Compound & Symmetry & Functional & Bulk modulus [GPa] \\
\hline
Hf7TeO16 & Pc & r²SCAN & 188 \\